r²SCAN run on amorphous InGaZnO4 (a-InGaZnO4), Ga atom (bonded to 4 O; 3.97 Å from the defect) at an O vacancy (charge +2; the missing O was bonded to 3 In and 1 Ga; nearest metals Ga at 2.1 Å, In at 2.3 Å, In at 2.4 Å, In at 2.5 Å and Zn at 3.1 Å) (remark: such values missed their lab check; a learned potential made the glass; includes a lasting rearrangement of the glass) finished: gallium-71 quadrupolar coupling C_Q = 13.9 MHz, asymmetry parameter of the nuclear quadrupole interaction = 0.42